Crystal, Space group, Case, Theory, Result
AgNiSn, F-43m, -, DFT (PBEsol), bulk modulus K 112 GPa
MgY2Te4, "R-3m, no. 166", in the unit cell of MgBi2Te4, DD-r²SCANH, calculated minimum direct band gap 2.850 eV
CaMg3La2Ni4, C222, -, HSE06 hybrid DFT, calculated VBM–CBM gap 0.00 eV
RhCoAl2, Fm-3m, -, r2SCAN meta-GGA, DOS near E_F (about ±0.4 eV) 0.372 states/eV per atom
Zn3SSeTe, "Imm2, no. 44", -, optB88-vdW, calculated VBM–CBM gap 1.05 eV
PbSn2HgTe4, Imma, Imma order with 62% unlike pairs, SOGGA, DOS near E_F (about ±0.4 eV) 0.365 states/eV per atom
TiS, "I41md, no. 109", -, r2SCAN meta-GGA, arithmetic mean of the Voigt and Reuss shear moduli 109.0 GPa; polycrystalline Young's modulus (Hill) 263.1 GPa; elastic stiffness constant C11 299.0 GPa; elastic stiffness constant C12 89.28 GPa; elastic stiffness constant C13 79.66 GPa; elastic stiffness constant C33 255.7 GPa
Sn5S3Se2, Immm, -, DFT (PBEsol), formation energy per atom -0.46 eV per atom